DFT results

With optPBE-vdW, we obtain for hexagonal BaHOBr (P63mc) a formation energy of -2.21 eV atom⁻¹.
Calculations on Pd2NiPtSi2 (P21/m) (2 + 2 superlattice) with r²SCAN yield a mean density of states in a window of roughly ±0.4 eV centred on E_F of 0.192 states/eV per atom.
With r²SCAN, we obtain for IrAl2 (Fm-3m) a formation energy of -0.80 eV atom⁻¹.
Calculations on monoclinic YLuBi2O8 (C2) (superlattice period 1 + 1) with HSE06 yield a hole effective mass (harmonic mean over directions) of 3.607 m₀.